PdPt2Bi (Imma, #74) | r²SCAN | resistivity times mean free path along worst axis: 18.0 ×10⁻¹⁶ Ω m²
Zr5As3S (P6_3/mcm, #193) | r²SCAN | resistivity times mean free path along worst axis: 28.1 ×10⁻¹⁶ Ω m²
TiPd2Pt (Cmcm, #63) | r²SCAN | resistivity times mean free path along worst axis: 48.0 ×10⁻¹⁶ Ω m²
ZrRh6Ge3P (P-6m2, #187) | r²SCAN | resistivity times mean free path along worst axis: 19.7 ×10⁻¹⁶ Ω m²
Er3NiAl3Ge2 (P-62m, #189) | r²SCAN | resistivity times mean free path along worst axis: 31.4 ×10⁻¹⁶ Ω m²
CaAl2Ge2 (P6_3/mmc, #194) | r²SCAN | resistivity times mean free path along worst axis: 123 ×10⁻¹⁶ Ω m²
CuAg7 (R-3m) | r²SCAN | resistivity times mean free path along worst axis: 10.7 ×10⁻¹⁶ Ω m²
CaMg6Ni6 (Immm) | r²SCAN | resistivity times mean free path along worst axis: 16.8 ×10⁻¹⁶ Ω m²
NbRh4Pt2 (P1, #1) | r²SCAN | resistivity times mean free path along worst axis: 18.6 ×10⁻¹⁶ Ω m²
Hf5Ni2Ir (I4/mcm, #140) | r²SCAN | resistivity times mean free path along worst axis: 35.3 ×10⁻¹⁶ Ω m²
Sc2CoAgGa4 (Amm2, #38) | r²SCAN | resistivity times mean free path along worst axis: 29.6 ×10⁻¹⁶ Ω m²
CaFeCoB2 (I-4m2, #119) | r²SCAN | resistivity times mean free path along worst axis: 108 ×10⁻¹⁶ Ω m²
FeNiPdPt (I-4m2) | r²SCAN | resistivity times mean free path along worst axis: 10.2 ×10⁻¹⁶ Ω m² | spin polarisation of current: 61 %
CuAsSe2 (Cm) | r2SCAN+rVV10 | resistivity times mean free path along worst axis: 653 ×10⁻¹⁶ Ω m²
ordered Ba0.25Sr0.75Pd2 (R3m, #160) | r²SCAN | resistivity times mean free path along worst axis: 38.7 ×10⁻¹⁶ Ω m²
C40 TaGe2 | r²SCAN | resistivity times mean free path along worst axis: 19.8 ×10⁻¹⁶ Ω m²
Ti5AgZn4 (P4/mmm, #123) | r²SCAN | resistivity times mean free path along worst axis: 69.4 ×10⁻¹⁶ Ω m²
CrRh4Ir (Cmmm, #65) | r²SCAN | resistivity times mean free path along worst axis: 7.77 ×10⁻¹⁶ Ω m² | spin polarisation of current: 38 %
Gd2B5 (P21/c) | r²SCAN | resistivity times mean free path along worst axis: 75.3 ×10⁻¹⁶ Ω m²
LuAu3Al7 (R-3c, #167) | r²SCAN | resistivity times mean free path along worst axis: 62.3 ×10⁻¹⁶ Ω m²
Zr3Ni2 (Immm) | r²SCAN | resistivity times mean free path along worst axis: 18.8 ×10⁻¹⁶ Ω m²
YScNi2B2C2 (P4mm, #99) | r²SCAN | resistivity times mean free path along worst axis: 26.8 ×10⁻¹⁶ Ω m²
In5Ga4Bi2 (C2/m, #12) | r²SCAN | resistivity times mean free path along worst axis: 24.0 ×10⁻¹⁶ Ω m²
CaAu4Zn2Al (R-3m) | r²SCAN | resistivity times mean free path along worst axis: 17.4 ×10⁻¹⁶ Ω m²
perovskite PbRuO3 (Pnma, #62) | r²SCAN | resistivity times mean free path along worst axis: 27.1 ×10⁻¹⁶ Ω m² | spin polarisation of current: -100 %
Ca2Au4Zn3In (P-4m2, #115) | r²SCAN | resistivity times mean free path along worst axis: 29.0 ×10⁻¹⁶ Ω m²
ordered YAu2In0.5Ga1.5 (P-4m2, #115) | r²SCAN | resistivity times mean free path along worst axis: 14.8 ×10⁻¹⁶ Ω m²
Ca4Au3In (Pmmm, #47) | r²SCAN | resistivity times mean free path along worst axis: 21.1 ×10⁻¹⁶ Ω m²
Sc5Ni4In (P4/mmm, #123) | r²SCAN | resistivity times mean free path along worst axis: 18.3 ×10⁻¹⁶ Ω m²
La3Mg2Al7 (R-3m) | r²SCAN | resistivity times mean free path along worst axis: 29.1 ×10⁻¹⁶ Ω m²
Hf3Fe2Zn3 (P-62m, #189) | r²SCAN | resistivity times mean free path along worst axis: 43.6 ×10⁻¹⁶ Ω m² | spin polarisation of current: 35 %
Sr2Ca8Mg (P4/mmm, #123) | r²SCAN | resistivity times mean free path along worst axis: 24.9 ×10⁻¹⁶ Ω m² | spin polarisation of current: -7 %